DFT (PBE) run on TiWSi₄ in No. 65 finished: density of states within about 0.2 eV of the Fermi level = 0.371 states/eV per atom
DFT (PBE) run on TaNb₃CO₃ in No. 160 finished: density of states within about 0.2 eV of the Fermi level = 0.440 states/eV per atom
DFT (PBEsol) run on HfSnS2Se2, sheet, +1.5% biaxial strain in its plane finished: density of states within about 0.2 eV of the Fermi level = 0.155 states/eV per atom
DFT (LDA) run on NbZrSi₄ in No. 22, at 2.5 GPa finished: density of states within about 0.2 eV of the Fermi level = 0.224 states/eV per atom
DFT (PBEsol) run on BaPd2P2 in P4/mmm, at 0.5 GPa finished: density of states within about 0.2 eV of the Fermi level = 0.322 states/eV per atom
r²SCAN+rVV10 run on PdAu in No. 166 finished: density of states within about 0.2 eV of the Fermi level = 0.579 states/eV per atom, mean Fermi velocity = 5.518 10⁵ m/s
WC run on AgCuPtSn in No. 216 finished: density of states within about 0.2 eV of the Fermi level = 0.331 states/eV per atom, mean Fermi velocity = 9.925 10⁵ m/s
LAK run on Hf5C2N3 in R-3m, +2.4% biaxial strain in the (0001) plane finished: density of states within about 0.2 eV of the Fermi level = 0.217 states/eV per atom
DFT (PBEsol) run on Sn3Ge4Si3 in Cm, -1% biaxial strain in the (001) plane finished: density of states within about 0.2 eV of the Fermi level = 0.094 states/eV per atom, energy relative to the unstrained cell = 2.058 meV/atom, mean in-plane stress, positive in tension = -1.227 GPa
PBE+D3 run on Pb₃C₂Ge in No. 44 finished: density of states within about 0.2 eV of the Fermi level = 0.158 states/eV per atom, shear modulus (Hill average) = 31.45 GPa, Young's modulus (Hill average) = 79.89 GPa
SCAN run on Ti3Ag in Pm-3m finished: density of states within about 0.2 eV of the Fermi level = 1.603 states/eV per atom
DFT (PBEsol) run on YSc₂N₃ in No. 164, +2% biaxial strain in the (10-10) plane finished: density of states within about 0.2 eV of the Fermi level = 0.027 states/eV per atom, energy relative to the unstrained cell = 12.56 meV/atom, mean in-plane stress, positive in tension = 8.125 GPa
PBE+D3(BJ) run on zinc silicon nitride in No. 187, at 6 GPa finished: density of states within about 0.2 eV of the Fermi level = 0.259 states/eV per atom, mean Fermi velocity = 5.244 10⁵ m/s
LDA (VWN) run on fcc gold finished: density of states within about 0.2 eV of the Fermi level = 0.286 states/eV per atom, mean Fermi velocity = 13.31 10⁵ m/s
SCAN run on YHfN₂ in No. 123 finished: density of states within about 0.2 eV of the Fermi level = 0.196 states/eV per atom, mean Fermi velocity = 9.697 10⁵ m/s
DFT (r2SCAN) run on MoReTe₄ in No. 187 finished: density of states within about 0.2 eV of the Fermi level = 0.327 states/eV per atom, spin polarisation near the Fermi level = 79.42 %, largest spin moment on one atom = 1.010 μB
DFT (LDA) run on anyuiite (Pb₂Au) finished: density of states within about 0.2 eV of the Fermi level = 0.347 states/eV per atom
DFT (PBEsol) run on AgNiAsBr in No. 160 finished: density of states within about 0.2 eV of the Fermi level = 0.659 states/eV per atom, mean Fermi velocity = 3.286 10⁵ m/s
DFT (PBEsol) run on AgTe₂Se in No. 139, -3% uniaxial strain along [001] finished: density of states within about 0.2 eV of the Fermi level = 0.492 states/eV per atom, mean Fermi velocity = 7.383 10⁵ m/s, uniaxial stress, positive in tension = -2.324 GPa
DFT (PBEsol) run on Hf₂Ti₂VN₅ in No. 12, +2% biaxial strain in the (001) plane, other dimensions held finished: density of states within about 0.2 eV of the Fermi level = 0.405 states/eV per atom, energy relative to the unstrained cell = 16.64 meV/atom, mean in-plane stress, positive in tension = 12.81 GPa
DFT (LDA) run on W3Mn3Pt2 in P-6m2, -3% biaxial strain in the (11-20) plane finished: density of states within about 0.2 eV of the Fermi level = 0.861 states/eV per atom
DFT (PBE) run on MoP in P-6m2 finished: density of states within about 0.2 eV of the Fermi level = 0.407 states/eV per atom, mean Fermi velocity = 6.005 10⁵ m/s
DFT (PBEsol) run on Sn3Ge6Si in R3m finished: density of states within about 0.2 eV of the Fermi level = 0.052 states/eV per atom
GFN1-xTB (tight binding) run on R8 Ge in R-3 finished: density of states within about 0.2 eV of the Fermi level = 0.094 states/eV per atom, energy relative to the P63/mmc structure = 151.2 meV/atom